Computed values

Compound	Space group	Case	Theory	Remark	Result
TiN	Fm-3m	vacancy-assisted Co migration, replacing titanium, with a titanium-site vacancy as its partner	optB86b-vdW on r²SCAN geometries	the same calculation in r2SCAN missed its lab check	activation energy of diffusion at a fixed vacancy concentration 3.01 eV
cluster of 6 Ta atoms on Ru(0001)	-	most stable configuration found, no reaction with the surface	DFT-PBEsol	the same calculation in r2SCAN+rVV10 missed its lab check; a larger cell may hold a lower, longer shape	binding energy per atom relative to isolated adatoms (positive = bound) -0.09 eV; adatom detachment energy (one atom, final state an isolated adatom) -0.11 eV; E<sub>f</sub>/atom, referenced to the bulk metal 0.40 eV; binding energy per atom relative to free atoms (positive = bound) 8.53 eV; binding energy relative to separate adsorbed clusters of 4 and 2 atoms (positive if bound) 0.05 eV; binding energy relative to separate adsorbed clusters of 3 and 3 atoms (positive if bound) -0.09 eV
gas-phase dissociation GaCpMe → GaCp + CH3	-	-	r²SCAN-D4//ωB97X-D3(BJ)	not checked against measurements	bond dissociation energy (BDE) at 0 K 0.27 eV
added Zn atom in a-SiCN:H (H content 21 at.%)	-	E<sub>F</sub> halfway between the valence and conduction band edges	r²SCAN+rVV10 on r²SCAN geometries	not checked against measurements; the glass is a bond-switching model; no lower charge was tried; the guest binds to a flaw of the glass in some cells	lowest-energy charge state 0.00 e
Mg-substituted perovskite CaTiO<sub>3</sub> (1 Mg on Ca sites per 8 formula units)	-	stress-free, space group Pm	DD-PBE0 on r²SCAN+rVV10 geometries	not checked against measurements	calculated energy band gap 3.90 eV
TiSi2	Cmcm	C on Si's site, the 4c Si site whose nearest neighbor is Si at 2.51 Å	DFT (r2SCAN)	not checked against measurements	relative formation energy of C (most stable site = 0) under extreme Ti-rich conditions, at which a native defect forms at no energy cost 1.27 eV; relative formation energy of C (most stable site = 0) under extreme Si-rich conditions, at which a native defect forms at no energy cost 2.00 eV; formation energy relative to the most stable C site, at the midpoint of the chemical potential range 1.27 eV
hydroxylated (010) face of beta-Ga<sub>2</sub>O<sub>3</sub>, bearing 5.8 terminal and 5.8 bridging OH per square nanometer, onto which 4.4 HF per square nanometer have been adsorbed	-	removal of one surface atom as H2O(g), surface area of 1.37 nm² per cell	r²SCAN+rVV10	not checked against measurements; an upper bound	energy of removal at the most favourable site found, using surface ligands where any are needed 0.96 eV
monoclinic ZrO<sub>2</sub>, space group P21/c, doped with boron (12.5% of cation sites) and containing 3.12% compensating oxygen vacancies	-	0 GPa, Zr<sub>28</sub>B<sub>4</sub>O<sub>62</sub> quasirandom supercell, single configuration	DFT-PBEsol	not checked against measurements; the polar phase is strongly distorted	total energy relative to the ferroelectric orthorhombic phase (Pca21) -57.8 meV per formula unit